Simulation summary

GeO2 on Ge(001), Ge atom (bonded to 4 O at 1.65 to 1.81 Å; 1.7 Å from the defect's centre; 4.2 Å into the amorphous GeO2 from the interface) at an O dangling bond (backed by one Ge) (charge -1; 5.1 Å into the amorphous GeO2 from the interface) in a stack by HSE06 ΔSCF (remark: atoms' shifts narrowly missed their lab check; one small model of the interface; includes this model's interface dipole) => core-level Ge 2p binding-energy shift (relative to the mean line inside the Ge without the defect) 0.24 eV